DFT results

DFT-HSE06 predicts that V_In near the a-HfO2/a-In2O3 interface (distance from interface 1 into the amorphous In2O3: 3.0 Å) (remark: one site in one model; a metastable level; the glass itself may hold the carrier; includes a wider rearrangement of the stack; a broken-symmetry spin state; this method missed its lab check) has an E_t − E_v (+2/+1), a-In2O3 of 0.83 eV.